{"formula": "Co3Cu2", "sg": "C2/m", "case": "biaxially strained by +1.6% in the (100) plane", "xc": "MEAM (force field)", "strain energy per atom [meV per atom]": 3.204, "average in-plane normal stress (+ tensile, − compressive) [GPa]": 2.695}
{"formula": "PdAu7", "sg": "Cmmm", "case": "-2% axial strain in the [100] direction", "xc": "EAM (force field)", "strain energy per atom [meV per atom]": 2.113, "applied uniaxial stress (σ > 0 for tension) [GPa]": -2.136}